* interstitial H atom close to the interface between SiO₂ and 4H-SiC(112̄0), 1.8 Å inside a-SiO₂ from interface 1, O coordination number 1 (q = +1) and 1 (q = -1): HISS (remark: one site in one model; a metastable level in HSE06; the H stays a proton, with its electrons on the stack's own atoms; the same calculation in HSE06 missed its lab check) defect level (0/-1) above E_V of 4H-SiC 1.91 eV